Simulation summary

Within GGA-PBEsol, ZrSi2-type hafnium digermanide(100) (t_film = 3.8 Å) (remark: doubtful) is found to have a DOS near EF (about ±0.2 eV) of 0.751 states/eV per atom.
Within GGA-PBEsol, AgBa5(110) (space group P4/mmm) (t_film = 8.8 Å) is found to have a DOS near EF (about ±0.2 eV) of 1.540 states/eV per atom.
YScInAl (space group F-43m) was studied in DFT-LDA, where its DOS near EF (about ±0.2 eV) equals 0.495 states/eV per atom.
A (0001) film of Sc4Pd2Ag (about 15 Å thick (on the ordered crystal's own axes), with Lu for the outermost Sc) was studied in HSE, where its DOS near EF (about ±0.2 eV) equals 0.651 states/eV per atom.
A film, in (100) orientation, of CoIr4Ru4 (~8 Å thick, indexed on the ordered crystal's axes, outermost Ir replaced by Pt) was studied in DFT-LDA, where its DOS near EF (about ±0.2 eV) equals 1.214 states/eV per atom, its spin polarization near the Fermi level equals -5.92 % and its largest local magnetic moment (spin contribution) equals 0.902 Bohr magnetons.
Within r2SCAN+SOC, Hf2Si4Ta3(010) (space group P2_1/c) (t_film = 10.2 Å) (remark: doubtful: the average over energy may be far from the value at the Fermi level itself, and can even change the other way) is found to have a DOS near EF (about ±0.2 eV) of 0.430 states/eV per atom.
The (11-20) surface of BaIr (space group P63/mmc) (10.9 Å film) was studied in HSE12s, where its DOS near EF (about ±0.2 eV) equals 0.931 states/eV per atom.
Within r²SCAN, AgLaMgPd (space group R3m) is found to have a DOS near EF (about ±0.2 eV) of 0.527 states/eV per atom and an average electron speed at the Fermi level of 5.409 10⁵ m/s.
CeNiSb2 (space group P4/nmm) was studied in mTASK, where its DOS near EF (about ±0.2 eV) equals 0.983 states/eV per atom.
Within r2SCAN+SOC, the (110) surface of MgSc3Ir2 (space group P4/mmm) (8.8 Å film) (remark: doubtful) is found to have a DOS near EF (about ±0.2 eV) of 0.785 states/eV per atom.
Within r²SCAN, CaCoSi(100) (space group P4/nmm) (t_film = 5.8 Å) is found to have a DOS near EF (about ±0.2 eV) of 0.576 states/eV per atom.
NbPd2 (space group Immm) was studied in GGA-PBEsol, where its DOS near EF (about ±0.2 eV) equals 0.609 states/eV per atom and its average electron speed at the Fermi level equals 5.575 10⁵ m/s.
The (11-20) surface of CrB2 (space group R-3m) (8.7 Å film) was studied in GGA-PBEsol, where its DOS near EF (about ±0.2 eV) equals 0.500 states/eV per atom, its spin polarization near the Fermi level equals -0.65 % and its largest local magnetic moment (spin contribution) equals 0.892 Bohr magnetons.
Within r²SCAN, the (010) surface of Pd2AsTe (space group P21/c) (12.9 Å film) is found to have a DOS near EF (about ±0.2 eV) of 0.468 states/eV per atom.
Within r²SCAN, CoCu2Ni(11-20) (space group P3m1) (t_film = 3.7 Å) is found to have a DOS near EF (about ±0.2 eV) of 0.573 states/eV per atom, a spin polarization near the Fermi level of -52.22 % and a largest local magnetic moment (spin contribution) of 2.123 Bohr magnetons.
An ultrathin sheet of tantalum diselenide (space group R-3m) (4-layer-thick film) was studied in DFT-LDA, where its DOS near EF (about ±0.2 eV) equals 0.572 states/eV per atom.